Simulation summary

[r2SCAN meta-GGA] TaNbGe (Pnma): ε_1 at 633 nm = 3.2, imaginary relative permittivity (2nk) at 633 nm = 24
[r2SCAN meta-GGA] tetragonal NiMn₄Zr₅ (P4/mmm): logarithmic volume derivative of the magnetic moment = 0.84, B = 91.3 GPa
[r2SCAN shifted to the HSE06 gap] CoGeS (P21): calculated absorption edge offset above E_g = 0.07 eV, photon energy at which the direct absorption coefficient reaches 10 μm⁻¹ = 1.28 eV, direct contribution to the absorption coefficient at 589 nm = 44 per μm, ideal solar conversion efficiency of a 0.5 micron thick PV cell without phonon-assisted absorption = 29.2 %
[r2SCAN+rVV10] trigonal Sn₂RbCsAs₂ (P3m1): E_hull = 5 meV/atom, E_coh per atom = 2.94 eV per atom, volumetric mass density = 4.91 g/cm^3, ΔE_f with SOC = -0.495 eV per atom
[r2SCAN meta-GGA] tetragonal Zr₅Si₂Te (I4/mcm): Drude plasma energy ħΩ_p = 2.61 eV, square root of the mean-square Fermi velocity = 2.77 ×10⁵ m/s, electrical resistivity times electron MFP = 21.9 ×10⁻¹⁶ Ω m², minimum plasma frequency = 2.60 eV, maximum plasma energy ħω_p = 2.62 eV, ρ × λ (best axis) = 20.6 ×10⁻¹⁶ Ω m²
[r2SCAN meta-GGA] cubic Al₃Fe₂Si (Fd3̄m): bulk modulus = 136 GPa
[r2SCAN+rVV10] triclinic C₁₄H₇NaO₈ (P1̄): m_dh* = 6.2 m_0, hole effective density of states (Nv) at 300 K = 3.9e+20 cm⁻³, energy spacing of the two uppermost valence bands = 0.12 eV
[r2SCAN meta-GGA] orthorhombic Pd₂As (Amm2): mean Bader basin volume V_Bader of Pd = 16.2 Å^3, mean Bader basin volume V_Bader of As = 15.3 Å^3
[r2SCAN meta-GGA] rhombohedral NpCd₂PbO₆ (R3), 237Np Mössbauer spectrum: Np IS vs. NpAl₂ = -59 mm/s
[r2SCAN+U] Ni2O(BO3) (Pnma): largest on-site spin moment (sphere-integrated) = 1.61 μB, E(best non-AM order) − E(best AM order) = -9.7 meV per magnetic atom
[HSE06 hybrid DFT] C13H10ClNO (P-1): calculated bandgap = 4.00 eV
[r2SCAN meta-GGA] monoclinic AuCuPt₂ (C2/m): intensity reflection coefficient at 450 nm = 59 %, intensity reflection coefficient at 550 nm = 65 %, intensity reflection coefficient at 633 nm = 67 %, intensity reflection coefficient at 650 nm = 68 %
[r2SCAN+rVV10] tetragonal SnSrLi₂Se₄ (I4̄2m): energy spacing of the two uppermost valence bands = 0.44 eV
[r2SCAN meta-GGA] triclinic Nb₃RhS₆ (P1̄): mean Bader basin volume V_Bader of Rh = 14.4 Å^3, mean Bader basin volume V_Bader of Nb = 12.7 Å^3, mean Bader basin volume V_Bader of S = 21.1 Å^3
[r2SCAN meta-GGA] Sc6InS3 (P21/m): S 3p PDOS per atom integrated over occupied states = 4.7, sulfur 3p band centre (filled states only, Fermi level at zero) = -5.41 eV
[r2SCAN shifted to the HSE06 gap] tetragonal Ta₂Ac₃O₂N₅ (I4/mmm): refractive index n (λ → ∞) = 2.83, clamped-ion dielectric permittivity ε(∞) = 8.01, n at 589 nm = 2.92, long-wavelength birefringence = 0.353, Δn at 589 nm = 0.261, photon energy at which the direct absorption coefficient reaches 1 μm⁻¹ = 1.50 eV
[r2SCAN+rVV10] hexagonal ZnKSb (P6₃/mmc): mean Bader basin volume V_Bader of K = 22.6 Å^3, mean Bader basin volume V_Bader of Zn = 22.9 Å^3, mean Bader basin volume V_Bader of Sb = 45.8 Å^3
[r2SCAN+U] monoclinic Co₂SrO₄ (P2₁/m): elastic modulus c44 = 44.6 GPa, elastic modulus c55 = 81.5 GPa, elastic modulus c66 = 97.2 GPa, elastic modulus c15 = 0.3 GPa, elastic modulus c25 = 0.3 GPa, elastic modulus c35 = 0.8 GPa
[r2SCAN meta-GGA] AlB2-type MnB₂: imaginary part of the interband dielectric function at 3 eV = 14, imaginary part of the interband dielectric function at 5 eV = 8.3
[r2SCAN with spin–orbit coupling] Sr2YAg5S6 (C2/m): valence-band spin splitting = 0.00 meV, VB spin-splitting coefficient α = 0.00 eV Å, conduction-band spin splitting = 0.00 meV, conduction-band spin-splitting constant α = 0.00 eV Å
[r2SCAN meta-GGA] Sr2Zn3AlSn4 (P-4m2): elastic modulus c11 = 69.1 GPa, elastic modulus c12 = 58.3 GPa, elastic modulus c13 = 29.3 GPa, elastic modulus c33 = 106 GPa, elastic modulus c44 = 35.7 GPa, elastic modulus c66 = 22.8 GPa
[r2SCAN meta-GGA] η-Fe₆W₆C: total spin magnetic moment with spin-orbit coupling = 13.99 μB per formula unit
[r2SCAN meta-GGA] B2 AuY (Pm3̄m): absorption cross section per particle volume (C_abs/V) for a small sphere immersed in water, 400 to 700 nm = 30 μm²/μm³, absorption cross section per particle volume (C_abs/V) for a small sphere immersed in water, 700 to 1350 nm = 6.5 μm²/μm³
[r2SCAN meta-GGA] tetragonal ordered SrMg₀.₅Zn₃.₅ (P4̄m2): intensity reflection coefficient at 450 nm = 54 %, intensity reflection coefficient at 550 nm = 73 %, intensity reflection coefficient at 633 nm = 76 %, intensity reflection coefficient at 650 nm = 77 %